At the r2SCAN meta-GGA level, a Ti vacancy in a stack of amorphous HfO2 between Ti3AlC(001) electrodes (in the terminating plane of the electrode at interface 1, site with 4 Al, 1 C and 1 O bonded neighbors, sheet density 7.2×10¹³ cm⁻²) (remark: one site in one model; includes a wider rearrangement of the stack; the oxide holds a little charge at the Fermi level; only its sign was checked against measurements) shows a shift of the metal/oxide barrier for electrons (positive toward higher effective work function) of 0.15 eV.